Calculated properties

At the LAK on r2SCAN geometries level, an O atom (neighbours Ga at 1.83 Å (which has 4 O), In at 2.16 Å (5 O), In at 2.33 Å (6 O), In at 2.44 Å (5 O); 3.4 Å from the defect) at an O vacancy with one H 2.1 Å away (charge 0; as H on metal; the missing O was bonded to 2 In and 1 Zn; the metals nearest to the vacant site are In at 2.1 Å, In at 2.1 Å, Zn at 2.4 Å, Zn at 3.6 Å and Zn at 3.6 Å) in reduced-density amorphous InGaZnO4 (ρ = 5.53 g cm⁻³) (remark: not checked against measurements; a learned potential made the glass; the structure isn't a minimum in HSE06; it may ionize in a larger cell; this form is never the stable one in HSE06) shows an isotropic hyperfine interaction constant of the ¹⁷O nucleus of -47.2 MHz, a ¹⁷O hyperfine tensor eigenvalue closest to zero of -41.5 MHz, a ¹⁷O hyperfine principal value (intermediate in magnitude) of -41.7 MHz and a principal ¹⁷O hyperfine coupling constant of largest magnitude of -58.6 MHz.